DFT results

Boltzmann equation in PET-MAD, on a structure that the potential relaxed and DFT didn't run on orthorhombic Sn₂Ge [Cmcm, #63], temperature: 300 finished: coherence fraction κC/κL at 300 K (MLIP, BTE) = 1.19 %, four-phonon scattering fraction for heat-carrying phonons at 300 K (BTE, MLIP) = 14.5 %, Λ at κ_cum/κL = 0.5 (MLP-based phonon BTE, 300 K) = 177.4 nm, MLIP lattice thermal conductivity in the a direction at 300 K from the phonon BTE = 8.21 W/(m K), κ_lat along the b axis at 300 K from the phonon Boltzmann equation with a machine-learned potential = 8.14 W/(m K), lattice thermal conductivity κL in the c direction at 300 K from the phonon BTE with a machine learning interatomic potential = 5.17 W/(m K)
Boltzmann equation in PET-MAD, on a structure that the potential relaxed and DFT didn't run on Li2NiO3 [C2/m], temperature: 300 finished: coherence fraction κC/κL at 300 K (MLIP, BTE) = 4.00 %, four-phonon scattering fraction for heat-carrying phonons at 300 K (BTE, MLIP) = 11.0 %, Λ at κ_cum/κL = 0.5 (MLP-based phonon BTE, 300 K) = 26.4 nm, MLIP lattice thermal conductivity in the a direction at 300 K from the phonon BTE = 15.27 W/(m K), κ_lat along the b axis at 300 K from the phonon Boltzmann equation with a machine-learned potential = 13.55 W/(m K), lattice thermal conductivity κL in the c direction at 300 K from the phonon BTE with a machine learning interatomic potential = 8.20 W/(m K)
Boltzmann equation in PET-MAD, on a structure that the potential relaxed and DFT didn't run on MgAl2O4 [Fd-3m], temperature: 300 finished: coherence fraction κC/κL at 300 K (MLIP, BTE) = 3.38 %, four-phonon scattering fraction for heat-carrying phonons at 300 K (BTE, MLIP) = 2.2 %, Λ at κ_cum/κL = 0.5 (MLP-based phonon BTE, 300 K) = 69.8 nm, MLIP lattice thermal conductivity in the a direction at 300 K from the phonon BTE = 33.72 W/(m K), κ_lat along the b axis at 300 K from the phonon Boltzmann equation with a machine-learned potential = 33.72 W/(m K), lattice thermal conductivity κL in the c direction at 300 K from the phonon BTE with a machine learning interatomic potential = 33.72 W/(m K); vs observed: thermal conductivity = 14.6 W/(m K) (spinel, 298 K)
Boltzmann equation in PET-MAD, on a structure that the potential relaxed and DFT didn't run on orthorhombic HgAs₄ [P2₁2₁2₁, #19], temperature: 300 finished: coherence fraction κC/κL at 300 K (MLIP, BTE) = 9.61 %, four-phonon scattering fraction for heat-carrying phonons at 300 K (BTE, MLIP) = 15.3 %, Λ at κ_cum/κL = 0.5 (MLP-based phonon BTE, 300 K) = 33.9 nm, MLIP lattice thermal conductivity in the a direction at 300 K from the phonon BTE = 0.71 W/(m K), κ_lat along the b axis at 300 K from the phonon Boltzmann equation with a machine-learned potential = 0.73 W/(m K), lattice thermal conductivity κL in the c direction at 300 K from the phonon BTE with a machine learning interatomic potential = 0.55 W/(m K)